We ran r2SCAN+rVV10 with HSE06 band edges on a film of Zr2Ni(101) on SrZnO2(101) (remark: this method failed a lab check: a barrier's change between two metals on one substrate) and found that its Φ_Bn is 0.00 eV and its Φ_Bp is 3.86 eV.
When P-4m2 Ga2AsP(100) [zincblende (110)] on P-4m2 InGaP2(100) [zincblende (110)] is calculated with r2SCAN+rVV10 with HSE06 band edges (remark: not checked against measurements), the valence band offset E_v(Ga2AsP) − E_v(InGaP2) is 0.19 eV and the conduction band offset E_c(Ga2AsP) − E_c(InGaP2) is 0.17 eV.
When 1L PdSe2 in contact with Pb(111) is calculated with r2SCAN+rVV10 with HSE06 band edges (remark: this method failed a lab check: a barrier's change between two contacts, against spectra), the Φ_Bn is 0.681 eV and the Φ_Bp is 1.564 eV.
When NiAl(001)/GaAs(001) heterojunction with Zn replacing Ga at the interface (1.56·10¹⁴ at./cm²) is calculated with HSE06 (remark: a nearly equal site gives another shift; a lone dopant may differ; an idealized interface; the same calculation in r2SCAN failed its lab check on Si and Ge), the energy at the Ga site in bulk GaAs relative to the main interface site is 0.78 eV, the energy on the Ga site in the fourth atomic layer of GaAs relative to the main interface site is 0.44 eV and the ΔE (substituting for Ga in GaAs atomic layer 2, relative to the main interface site) is 0.00 eV.
We ran r2SCAN+rVV10 on InGaP2(112) [zincblende (110)] grown on AlAs(110) (remark: not checked against measurements) and found that its valence band offset E_v(InGaP2) − E_v(AlAs) is 0.20 eV and its conduction band offset E_c(InGaP2) − E_c(AlAs) is -0.09 eV.
We ran a dielectric-dependent hybrid+SOC on the LaScO3/K0.5Ag0.5Ta0.25Nb0.75O3 heterojunction, (001) orientation, at the in-plane lattice constant of K0.5Ag0.5Ta0.25Nb0.75O3 and found that its valence band offset E_v(LaScO3) − E_v(K0.5Ag0.5Ta0.25Nb0.75O3) is -0.365 eV, its calculated energy gap of LaScO3 is 6.209 eV and its calculated energy gap of K0.5Ag0.5Ta0.25Nb0.75O3 is 2.798 eV.
When the BaMg2P2(0001)/GdVO4(100) interface is calculated with r2SCAN+rVV10, the interfacial work of separation is 0.83 J/m^2, the shortest film–substrate distance is 2.04 Å and the interfacial dipole shift is -0.79 eV.
As measured, Cr on SiC has a Schottky barrier for electrons of 1.2 eV (300 K, n-type, highest reported value). We ran r2SCAN with HSE06 band edges on the Cr/3C-SiC(110) interface (remark: this method failed its lab check) and found that its Φ_Bn is 0.45 eV and its Φ_Bp is 1.77 eV.